Calculated properties

r2SCAN run on reduced-density amorphous InGaZnO4 (ρ = 5.24 g cm⁻³), Ga atom (bonded to 4 O; 3.60 Å from the defect) at an O vacancy with one H 2.5 Å away (charge -1; as H on metal; the missing O was bonded to 1 In and 2 Zn; the metals nearest to the vacant site are Zn at 1.2 Å, In at 1.9 Å, Zn at 2.8 Å, Ga at 3.1 Å and Ga at 3.4 Å) (remark: such values missed their lab check; a learned potential made the glass; metals trap two of the electrons, and in HSE06 such forms are almost never as stable as charge +1) finished: ⁷¹Ga C_Q = 15.9 MHz, EFG asymmetry parameter η = 0.54
transition-state theory on RPBE//r2SCAN+rVV10 run on otherwise H-terminated Si(110), reaction Cl* + H* → HCl(g) (recombinative desorption) at two top atoms that face each other across a trough (Si-Cl and Ge-H), surface cell area 1.25 nm² (remark: r2SCAN+rVV10 missed its lab check on barriers) finished: common logarithm of the reaction rate constant over the barrier (s⁻¹) at T = 400 °C = -3.5, common logarithm of the reaction rate constant over the barrier (s⁻¹) at T = 600 °C = 0.5, common logarithm of the reaction rate constant over the barrier (s⁻¹) at T = 800 °C = 3.1, common logarithm of the reaction rate constant over the barrier (s⁻¹) at T = 1000 °C = 4.8
G0W0@ωB97X-D3(BJ)//ωB97X-D3(BJ) run on gaseous BH(OiPr), name: hydrido(isopropoxo)boron (remark: not checked against measurements) finished: binding energy of the occupied level numbered 7 from the HOMO, degenerate sets counted once = 14.3 eV, binding energy of the occupied level numbered 8 from the HOMO, degenerate sets counted once = 14.4 eV, binding energy of the occupied level numbered 9 from the HOMO, degenerate sets counted once = 14.7 eV, binding energy of the occupied level numbered 10 from the HOMO, degenerate sets counted once = 15.1 eV, binding energy of the occupied level numbered 11 from the HOMO, degenerate sets counted once = 15.5 eV, binding energy of the occupied level numbered 12 from the HOMO, degenerate sets counted once = 16.1 eV
rev-vdW-DF2 run on SiH3N(CH3)2 on Ni/Si-terminated NiSi(111) with 0.6 iPr-dad nm⁻² preadsorbed, 1.54 nm² cell, iPr-dad: 1,4-diisopropyl-1,4-diazabutadiene (remark: an adsorbed state may be short-lived) finished: d_min(N–Si), adsorbate N to surface Si = 1.89 Å, shortest bond from adsorbate Si to surface Si = 2.40 Å, d_min(Si–Ni), adsorbate Si to surface Ni = 2.50 Å, d_min(H–Ni), adsorbate H to surface Ni = 1.58 Å, r(C–N) within the adsorbate = 1.48 Å, r(N–Si) within the adsorbate = 2.18 Å
r2SCAN+rVV10 run on polar orthorhombic (Pca21) HfO2 with Ti on 12.5% of the cation sites, (001) film at 0% biaxial strain, one quasi-random Hf28Ti4O64 cell, uniform polarization reversal with oxygen crossing the cation planes, through Pbcm finished: mean anion displacement between the two polarization states, relative to the cations = 0.696 Å, path-averaged effective charge of an anion = -2.04 e
transition-state theory on RPBE with r2SCAN+rVV10's prefactor run on single Mn adatom on 1.5% biaxially tensile-strained Au(111) (remark: not checked against measurements; the prefactor is assumed, and may be tenfold off) finished: rate constant kex(25 °C) per path for exchange with a surface atom = 3.5e+08 s⁻¹, rate constant kex(100 °C) per path for exchange with a surface atom = 2.1e+09 s⁻¹, rate constant kex(250 °C) per path for exchange with a surface atom = 1.6e+10 s⁻¹, rate constant kex(400 °C) per path for exchange with a surface atom = 5.1e+10 s⁻¹
optB86b-vdW on r2SCAN geometries run on ruthenium monosilicide in Pm-3m, Rh diffusing by the vacancy mechanism, substituting for Ru, as a complex with a vacant Ru site (remark: the same calculation in r2SCAN missed its lab check; an upper bound; sensitive to the numerical settings) finished: extrinsic diffusion activation energy (fixed vacancy concentration) = 3.65 eV
r2SCAN run on B1 zirconium mononitride, complex of an In substitutional on Zr and a vacancy on the Zr sublattice, in the lowest-energy configuration along its migration path (remark: a rival form or path lies close; not checked against measurements) finished: defect relaxation volume = -1.6 Å3
HSE06 on r2SCAN geometries run on amorphous Ga-Zn mixed oxide with a molar Ga-to-Zn ratio of 1:1, O atom (neighbours Ga at 1.79 Å (which has 4 O), Zn at 1.92 Å (4 O), Zn at 2.05 Å (5 O); 2.67 Å from the defect) at interstitial H (charge -1; as H on metal; nearest metals Ga at 1.6 Å, Zn at 1.7 Å, Zn at 2.7 Å, Ga at 2.7 Å and Ga at 3.2 Å) (remark: such values missed their lab check; a learned potential made the glass; usually not the lowest form at this charge; includes a lasting rearrangement of the glass; the sign means little, as η is near 1) finished: ¹⁷O quadrupole coupling C_Q (eQV_zz/h) = -4.07 MHz, EFG asymmetry parameter η = 0.89
r2SCAN+rVV10 on rescaled r2SCAN geometries run on trimolybdenum silicide in Pm-3n, N(i) diffusion (remark: not checked against measurements) finished: migration barrier for 3D diffusion without ZPE correction = 0.75 eV, migration energy Em for three-dimensional diffusion including r2SCAN ZPE = 0.72 eV
RPBE//rev-vdW-DF2 run on CH3OH* decomposition to CH3O* and H* on the (211) face of iridium carrying 1.6 acetylacetonate groups per square nanometer, 1.82 nm² cell, acac: acetylacetonate (remark: not checked against measurements; the layer has a lower arrangement that the search missed; the search may have missed a lower arrangement of the layer) finished: reaction energy with each species adsorbed separately = -0.56 eV
HSE06 on r2SCAN geometries run on AlN in P63mc, interstitial H at the threading mixed (a+c) dislocation, Burgers vector 1/3⟨11-23⟩, line along [0001], glide plane (1-100), lowest core structure found, one defect per 10.0 Å of line (remark: the same calculation in r2SCAN missed its lab check in Si; may not be converged with the cell's size) finished: binding energy to the dislocation in charge state +1 (positive = attractive) = 2.25 eV, binding energy to the dislocation in charge state -1 (positive = attractive) = 2.12 eV
PBEsol ΔSCF on r2SCAN+rVV10 geometries run on α-cristobalite SiO2(101) surface with 4.9 single silanol groups per nm², Ta atom (in C8H23N4Ta; bonded to 4 N, and to O of the surface) of the adsorbed product of the step O-Ta(NMe2)4* + H → O-Ta(NMe2)3(NMeCH2)* + H2 (earlier: Ta(NMe2)5 binds at O-H and loses NMe2 as HNMe2), coverage = 0.61/nm2 (remark: not checked against measurements; the product may have lower forms; less sure for a transition metal in a compound) finished: Ta 4f7/2 CLS relative to Ta with 5 N neighbors in gaseous Ta(N(CH3)2)5 = 0.48 eV
r2SCAN+rVV10 run on initially clean SrO-terminated tetragonal SrTiO3(001) slab with 5.0 HF per square nanometre adsorbed, surface unit cell of 1.21 nm² (remark: a rebuilt layer, which a real surface needn't reach) finished: average Bader charge on added H atoms coordinated to 1 O = 0.62 e, mean H-O bond length for added H bonded to 1 O = 0.982 Å
r2SCAN run on oxygen-vacancy–nitrogen complex near the interface of an amorphous HfO2 film on amorphous InGaZn4O7, within non-crystalline InGaZn4O7, 1.8 Å from interface no. 1 (remark: one site in one model; a lower structure may be missing; the defect moves or rebonds away from this site; includes a wider rearrangement of the stack; not checked against measurements) finished: dissociation energy for release of a free N atom, EF = E_VBM of a-InGaZn4O7 = 4.55 eV, binding energy with respect to atomic N (positive = exothermic binding) at EF = EV + Eg/2 of amorphous InGaZn4O7 = 2.86 eV
rev-vdW-DF2 run on SiH4 adsorbed on Si-terminated MnP-structured RhSi(011) (b < a < c) precovered with 8.8 Cl nm⁻², 1.58 nm² surface supercell (remark: this method missed its lab check on clean surfaces) finished: ΔE_ads (negative for stable adsorption) = -0.19 eV
optB88-vdW//rev-vdW-DF2 run on SiH3 adsorbed on Si-terminated CoSi2(111) precovered with 2.7 Me-amd per nm², 1.49 nm² cell, Me-amd: N,N'-dimethylacetamidinate (remark: the same calculation in rev-vdW-DF2 missed its lab check on clean surfaces; the layer has a lower arrangement that the search missed; the clean surface's cell may differ in width) finished: change in adsorption energy relative to the clean surface (positive = weaker binding) = -0.35 eV
r2SCAN on HSE06 geometries run on hexagonal lanthanum(III) oxide in P-3m1, complex of a Si substitutional on La and H at an interstitial site, charge +1, spin 1/2, about C1 symmetry, nucleus: La with 7 O at 2.40 to 2.85 Å, 3.84 Å from the atom with the most spin (remark: hardly checked against measurements for such a metal; this charge is never the stable one; probably depends on the cell's size; the orbital term is left out, and may be large; the isotropic part lacks core polarization) finished: isotropic hyperfine constant a_iso of ¹³⁹La = 43.7 MHz, lanthanum-139 axial hyperfine parameter b (with A∥ = a + 2b) = 10.4 MHz
PBEsol on HSE06 geometries run on wurtzite GaN in P63mc, Mn on Ga's site next to a vacancy of N, charge 0, spin 5/2, about Cs symmetry, nucleus: Ga with 4 N at 1.92 to 1.96 Å, 3.18 Å from the atom with the most spin, mean of 2 alike finished: ⁶⁹Ga quadrupole coupling constant = -5.79 MHz, site spin magnetisation (Voronoi-cell integration) = 0.010 electrons
r2SCAN+rVV10 run on hydroxylated (010) face of beta-Ga2O3 bearing 5.8 terminal and 5.8 bridging OH groups per square nanometer, surface Ga atom (bonded to 4 O, and to N of the adsorbate; 1.9 Å below the adsorbate-free surface's top heavy atom) beside the adsorbed product of the step O-Sn(NMe2)3* + H2O → O-Sn(NMe2)2(OH)* + HNMe2 (earlier: Sn(NMe2)4 binds at O-H and loses NMe2 as HNMe2), coverage = 0.73/nm2 (remark: the product may have lower forms) finished: shortest Ga–O bond length = 1.90 Å, maximum bond distance r_max(Ga–O) = 1.94 Å, Ga–N bond length to the adsorbate = 2.04 Å
PBEsol on r2SCAN geometries run on palladium silicide in P-62m, Y substitutional on Si, lowest of the nonequivalent sites, elemental-reference or zero-vacancy-energy bounds for the rich limits, equilibrium with other compounds disregarded (remark: not checked against measurements) finished: heat of solution of bulk yttrium at the Pd-rich limit = -1.68 eV, heat of solution of bulk yttrium at the Si-rich limit = 0.61 eV
optB86b-vdW run on a bilayer of GaSe-type GaInSe2 (Se-Ga-In-Se from the bottom) on SnSe2 in AbC BccB stacking, sites lettered from the bottom, anions in capitals, strained to a common lattice (remark: not checked against measurements; sensitive to the choice of valence shells) finished: energy relative to AbC AbbA stacking = 9.69 meV per unit cell, vdW gap d_vdW (atomic plane to atomic plane) = 3.095 Å
r2SCAN on HSE06 geometries run on rutile SnO2 in P42/mnm, Al on Sn's site next to Al on Sn's site, charge -1, spin 1/2, about Cs symmetry, nucleus: Al with 6 O at 1.89 to 2.11 Å, part of the defect, 2.11 Å from the atom with the most spin finished: ²⁷Al CQ = -3.24 MHz, site spin magnetisation (Voronoi-cell integration) = -0.008 electrons
r2SCAN on HSE06 geometries run on tetragonal germanium oxide, Cr substitutional on Ge, charge -1, spin 3/2, about D2h symmetry, nucleus: Ge with 6 O at 1.86 to 1.94 Å, 3.41 Å from the atom with the most spin, mean of 4 alike finished: nuclear quadrupole coupling constant CQ of ⁷³Ge = 11.1 MHz, site spin magnetisation (Voronoi-cell integration) = 0.003 electrons
HSE06 band edges on the r2SCAN+rVV10 line-up run on NiAl(110)/w-ZnO(0001)/NiAl(110) heterostructure under short-circuit boundary conditions, 8 cation layers thick, CsCl-type NiAl strained to match the film, abrupt interfaces, single domain (remark: this method missed its lab check; carriers spilled into the film in r2SCAN+rVV10, so barriers and fields reflect a pinned band edge, not the interface) finished: electron Schottky barrier height with polarization pointing away from the interface = -0.61 eV, Φn (P pointing toward the interface) = 0.50 eV, depth of the valence-band maximum below the electrode Fermi level (P away from the interface) = 3.15 eV, hole barrier height for polarization directed toward the interface = 2.05 eV
G0W0@ωB97X-D3(BJ)//ωB97X-D3(BJ) run on gaseous WF5(NHtBu), name: (tert-butylamido)pentafluorotungsten (remark: not checked against measurements) finished: binding energy of the occupied level numbered 25 from the HOMO, degenerate sets counted once = 36.0 eV, binding energy of the occupied level numbered 26 from the HOMO, degenerate sets counted once = 36.6 eV, binding energy of the occupied level numbered 27 from the HOMO, degenerate sets counted once = 37.4 eV
HSE06 on r2SCAN geometries run on amorphous Ga-Zn mixed oxide with a molar Ga-to-Zn ratio of 5:1, Ga atom (bonded to 5 O; to 4 O without the defect; 1.77 Å from the defect) at an O vacancy (charge +2; the missing O was bonded to 3 Ga; nearest metals Ga at 1.8 Å, Ga at 2.0 Å, Ga at 2.4 Å, Ga at 3.2 Å and Ga at 3.2 Å) (remark: such values missed their lab check; a learned potential made the glass) finished: ⁷¹Ga C_Q = -6.4 MHz
r2SCAN run on amorphous In-Ga-Zn oxide (In:Ga:Zn = 3:2:1), Zn atom (bonded to 4 O; 3.75 Å from the defect) at an O vacancy (charge +2; the missing O was bonded to 1 In, 1 Ga and 1 Zn; nearest metals Ga at 2.1 Å, Zn at 2.1 Å, In at 2.2 Å, Ga at 3.1 Å and Ga at 3.3 Å) (remark: such values missed their lab check; a learned potential made the glass) finished: ⁶⁷Zn quadrupolar coupling constant C_Q = -16.7 MHz, EFG asymmetry parameter η = 0.29
PBE0-D3(BJ)//ωB97X-D3(BJ) run on oxidative addition reaction RhCl(CO) + HBr → RhHBrCl(CO) in the gas phase (remark: the same calculation in ωB97M-V missed its lab check on activation energies) finished: enthalpy of activation at 298 K (triplet pathway, from separated reactants) = 1.9 kJ mol⁻¹
PBE0-D3(BJ)/SMD//B3LYP-D4 run on Si-Si bond scission by HF(aq) in Si(OH)3-Si(SiH3)2GeH3 (a molecular model of SiGe), 3 additional explicit H₂O, etchant at 1 mol L⁻¹, associative reaction path (remark: this method missed its lab check) finished: ΔG of the reactant complex vs. separated reactants (25 °C) = 13.1 kJ mol⁻¹, Gibbs free energy of the first transition state (Si-F bond formation) relative to the separated reactants at 25 °C = 50.6 kJ mol⁻¹, Gibbs free energy at 25 °C of adduct intermediate Int1 referenced to the infinitely separated reactants = 36.7 kJ mol⁻¹, relative Gibbs energy of TS2 (Si-Si cleavage, 25 °C, separated reactants = 0) = 49.3 kJ mol⁻¹, G(INT2) − G(separated reactants) at 25 °C (bond broken, new group on the center) = 30.6 kJ mol⁻¹, Gibbs free energy of the product complex relative to the separated reactants at 25 °C = -82.0 kJ mol⁻¹
HISS run on near-interfacial Zn_i defect in an a-Al2O3/a-InGa3Zn2O8 stack, 4.7 Å into the amorphous InGa3Zn2O8 from interface 2, bonded to 5 O at charge +2 (remark: one site in one model; shallow levels aren't counted; includes a wider rearrangement of the stack; the defect moves or rebonds away from this site) finished: stable charge state across the a-InGa3Zn2O8 band gap = 2 e
rev-vdW-DF2 run on 6-atom rhenium cluster on the bare (0001) face of β-Si3N4, lowest-energy isomer identified, without surface reaction (remark: the same calculation in r2SCAN+rVV10 missed its lab check; the surface is metastable, as it has a lower form) finished: binding energy per atom relative to isolated adatoms (positive = bound) = 0.75 eV, energy cost of splitting off one atom as an isolated adatom = 1.25 eV, E_form per atom (vs. bulk metal) = 1.64 eV, average energy per atom needed to remove all atoms of the cluster from the surface to vacuum as free atoms = 6.44 eV, fragmentation energy, N → 3 + 3 atoms, both fragments adsorbed = -1.53 eV